Computed values

When Ca9SnGe2O3 in P-3m1 is calculated with DFT (PBE), the volume is 22 Å³/atom. We ran DFT (PBEsol) on Al₂LaO₆Y in I4̄2m and found that its volume is 10 Å³/atom.